First-principles data

α-cristobalite SiO2(101) slab bearing 4.9 single silanols (≡Si-OH) per square nanometer of surface, band of the Si-O stretch of O bonded to Hf and Si (mixed with the Hf-O stretch of O bonded to Hf and Si; one mode per cell) at the reacting site before the step O-Hf(C5H5)(NMe2)2* → O-HfH(C5H5)(NMe2)* + MeN=CH2 (earlier: HfCp(NMe2)3 binds at O-H and loses NMe2 as HNMe2), 1.6 nm² surface cell by PBEsol (remark: such values missed their lab check in r2SCAN+rVV10) -> harmonic normal-mode frequency 1017 cm-1